Calculations on KNbTe2 (R3m) with DFT-HSE06 yield a calculated bandgap of 1.03 eV.
Calculations on LaGaGeO5 (Pbam) with DFT-HSE06 yield a calculated bandgap of 4.98 eV.
Calculations on CsSbO3 (C2/m) with PBE0 yield a calculated bandgap of 4.35 eV.
Calculations on BiGeTe3 (R-3) with DFT-HSE06 yield a calculated bandgap of 1.11 eV.
Calculations on Sn4SiTe5 (R3m) with r2SCAN+rVV10 yield a calculated bandgap of 0.28 eV.
With r2SCAN+U, we obtain for NaNpO4 (C2/m) a calculated bandgap of 1.69 eV.
Calculations on LiMgIn3As4 (P-4m2) with DFT-HSE06 yield a calculated bandgap of 0.78 eV.
Calculations on Li2SrPbV2O8 (P-4) with DD-RSH-CAM with spin-orbit coupling yield a calculated bandgap of 5.64 eV.
With TASK, we obtain for ordered ZnZr0.5Ti0.5N2 (Pmc21) a calculated bandgap of 3.16 eV.
With r2SCAN+rVV10, we obtain for Cu2CdGeTe4 (I-42m) a calculated bandgap of 0.16 eV.
Calculations on Ag3Cd5Ga9Te20 (R3) with DFT-HSE06 yield a calculated bandgap of 1.41 eV.
Calculations on ErCoGe (P-62m) with DFT-r2SCAN (remark: 4f levels left out) yield a calculated bandgap of 0.00 eV.